compound  space group  system  method  remark  result
zinc-blende GaAs  F-43m  interstitial Pt, charge +1, spin 1/2, about C1 symmetry, nucleus: Pt with 3 As at 2.36 to 2.62 Å and 3 Ga at 2.43 to 2.73 Å, part of the defect, 2.36 Å from the atom with the most spin  DD-PBE0 on HSE06 geometries  -  site spin magnetisation (Voronoi-cell integration) 0.143 electrons
titanium aluminum carbide (Ti$_{2}$AlC)  P6$_{3}$/mmc  (11-20) cleavage, MAX-phase structure, cut between atomic planes 1.53 Å apart, with Ti, Al and C outermost on both sides  r2SCAN meta-GGA  r2SCAN probably overstates the clean faces' magnetism  tensile stress across the cleavage plane when rigidly opened by 1.4 Å 20.0 GPa; tensile stress across the cleavage plane when rigidly opened by 1.9 Å 10.8 GPa; tensile stress across the cleavage plane when rigidly opened by 2.6 Å 4.25 GPa; tensile stress across the cleavage plane when rigidly opened by 3.6 Å 1.23 GPa
amorphous In-Ga-Zn oxide (In:Ga:Zn = 10:1:1)  -  O atom (neighbours In at 2.01 Å (which has 6 O), In at 2.10 Å (6 O), In at 2.11 Å (6 O)), defect-free, quenched sample 7, 1 eV broadening, energy scale calibrated to ZnO's measured peak  r²SCAN with half a core hole  not checked against measurements; a learned potential made the glass  oxygen K-edge photoabsorption cross section at peak 1 of 5 0.89 Mb; oxygen K-edge photoabsorption cross section at peak 2 of 5 0.87 Mb; σ$_{peak}$ (O K-edge XAS, peak 3 of 5) 0.78 Mb; photoabsorption cross-section σ at O K-edge peak 4 of 5 0.54 Mb; photoabsorption cross-section σ at O K-edge peak 5 of 5 0.56 Mb
heavily scandium-doped GaN (P63mc, 6.25% of the gallium replaced, 2.7×10²¹ dopant atoms/cm³)  -  periodic dopants in charge state q = 0, undoped lattice parameters from r2SCAN, w/o SOC  HSE06 on r²SCAN geometries  not checked against measurements  cell volume times rms matrix element of the dopant potential between conduction states separated by 0.61 Å⁻¹ and lying 1.21 eV from the band edge 7 eV Å³
O vacancy in the vicinity of the a-HfO$_{2}$/a-La$_{2}$O$_{3}$ interface  -  4.1 Å from interface 2 in a-HfO$_{2}$, coordinated by 3 Hf  TASK  one site in one model; a metastable level in HSE06; the glass itself may hold the carrier; the same calculation in HSE06 missed its lab check  0/-1 trap level above the valence band edge of amorphous La$_{2}$O$_{3}$ 3.89 eV
Sn_Ti defect 0.8 Å beneath the Si/Ti-terminated (210) surface of TiSi  -  lattice parameters b < c < a, Sn relaxed off-site  r²SCAN+rVV10 on rescaled rev-vdW-DF2 geometries  the same calculation in rev-vdW-DF2 missed its lab check on pure metals  impurity formation energy E$_{form}$ for Sn in place of Ti, relative to the elemental solids α-Sn and Ti 2.52 eV; energy change on moving the impurity to this site from an equivalent site 5.1 Å below the surface -2.38 eV
beta-Ga2O3  C2/m  C on O's site, threefold (two tetrahedral Ga neighbors) O site, charge -1, 1 unpaired electron, no free-carrier scattering, averaged over directions  r²SCAN + T-matrix and Boltzmann transport  this method missed its lab check on dopants that give free carriers; the defect's scattering is probably a little low; leaves out scattering by the defect's spin or reorientation  phonon thermal conductivity at 300 K and a defect density of 1 × 10¹⁷ cm⁻³ 18.7 W/m-K; κ$_{L}$ at 300 K with 1 × 10¹⁸ defects/cm³ 18.7 W/m-K; lattice thermal conductivity (LTC) with 1 × 10^19 defects/cm^3 at T = 300 K 18.6 W/m-K; phonon thermal conductivity at 300 K and a defect density of 1 × 10²⁰ cm⁻³ 17.7 W/m-K; lattice part of the thermal conductivity at 300 K with 1 × 10²¹ defects per cm³ 13.3 W/m-K
gaseous WOBr2  -  name: dibromooxotungsten  binary-encounter-Bethe (BEB) theory on G0W0 levels//ωB97X-D3(BJ)  not checked against measurements; a ground state's spin is unsure  total electron-impact ionization cross section at the peak 14.6 Å²; electron energy E$_{max}$ at peak ionization cross section 68 eV